Computed values

## TiSi [Cmmm], (010) surface, 12.3 Å film
MACE-MPA-0 (machine-learned potential) results
surface energy per unit area: 1.22 J m-2

## AlGa$_{3}$N$_{3}$P(0 1 0) [Cm, monoclinic], t$_{film}$ = 6.7 Å
PET-OMat-S (machine-learned potential) results
surface energy per unit area: 0.77 J m-2

## BiAlNiPd(1 0 0) [Pmn2$_{1}$, orthorhombic], t$_{film}$ = 6.3 Å
PBE results
surface energy per unit area: 0.90 J m-2

## ZnPdTi$_{2}$(1 1 0) [P4mm, tetragonal], t$_{film}$ = 6.8 Å
PET-OMat-S (machine-learned potential) results
surface energy per unit area: 1.59 J m-2

## FeTeS(1 0 0) [Pmn2$_{1}$, orthorhombic], t$_{film}$ = 5.4 Å
PBEsol results
remark: doubtful
surface energy per unit area: 1.14 J m-2

## Al$_{2}$CuMg(0 0 1) [Cmcm, orthorhombic], t$_{film}$ = 10.6 Å
BLYP results
remark: doubtful: it includes the strain energy of another functional's geometry
surface energy per unit area: 0.99 J m-2

## NiPtGe$_{2}$(0 1 0) [Pmn2$_{1}$, orthorhombic], t$_{film}$ = 16.7 Å
RPBE results
remark: doubtful: it includes the strain energy of another functional's geometry
surface energy per unit area: 1.40 J m-2

## Nb$_{2}$Se$_{3}$(0 1 0) [P2$_{1}$/m, monoclinic], t$_{film}$ = 6.9 Å
PET-OMAD-S (machine-learned potential) results
surface energy per unit area: 0.91 J m-2

## MgSiO$_{3}$ (magnesium metasilicate) [C2/m, monoclinic], (1 0 0)-oriented surface, t$_{film}$ = 5.2 Å
MACE-MPA-0+D3(BJ) (machine-learned potential) results
surface energy per unit area: 1.17 J m-2

## Ti$_{2}$CN(1 1 0) [P4/mmm, tetragonal], t$_{film}$ = 4.3 Å
PBE results
surface energy per unit area: 1.54 J m-2

## Zn$_{6}$TeS$_{2}$Se$_{3}$(1 0 0) [C2, monoclinic], t$_{film}$ = 11.9 Å
Stillinger-Weber (force field) results
surface energy per unit area: 1.00 J m-2

## CoRu(11-20) [R-3m, rhombohedral], t$_{film}$ = 3.9 Å
PBEsol results
remark: not the ground state
surface energy per unit area: 3.06 J m-2